Calculated properties

## the gas-phase reaction SnH3(tBu) → SnH4 + Me2C=CH2
ωB97M-V//PBE0-D3(BJ) results
remark: not checked against measurements
activation enthalpy at 298 K (one step): 341.5 kJ/mol
Gibbs energy of activation at 298 K and 1 bar (one step): 341 kJ/mol
Gibbs energy of activation at 500 K and 1 bar (one step): 340 kJ/mol
Gibbs energy of activation at 700 K and 1 bar (one step): 339 kJ/mol

## gas-phase oxidative addition Pt(CH3)2(cod) + NH3 → PtH(CH3)2(NH2)(cod), cod: 1,5-cyclooctadiene
PBE0-D3(BJ)//ωB97X-D3(BJ) results
remark: the same calculation in ωB97M-V missed its lab check on activation energies
activation enthalpy at 298 K (from separated reactants, singlet path): 200.1 kJ/mol

## the gas-phase ligand exchange IrF6 + TiCl4 → IrClF5 + TiCl3F
PW6B95-D3(BJ)//ωB97X-D3(BJ) results
remark: not checked against measurements; strong spin-orbit coupling is left out
activation enthalpy at 298 K (from separated reactants, quartet path): 70.8 kJ/mol

## gas-phase reaction HfCp2Cl2 + cyclo[CH2SiH2CH2SiH2] → Hf(CH2SiH2CH2SiH2Cl)Cp2Cl, second reactant: a molecular model of a carbosilane ring of two Si; surface modeled: a low-k organosilicate
PBE0-D3(BJ)//ωB97X-D3(BJ) results
remark: not checked against measurements; another of the model's groups binds in the highest saddle, which may lie too low
activation enthalpy at 298 K (from separated reactants, singlet path): 154.3 kJ/mol